First-principles data

r2SCAN run on Ni2Al3 [P-3m1], bound C–vacancy pair, with the vacancy on the Al site,, most favorable of the nonequivalent Al sites, C surrounded by 4 Ni and 1 Al atoms (remark: not checked against measurements) finished: interstitial C–vacancy binding energy without zero-point correction (positive = attractive) = 1.61 eV, Eb of interstitial C to the vacancy (with ZPE, Eb > 0 for attraction) = 1.67 eV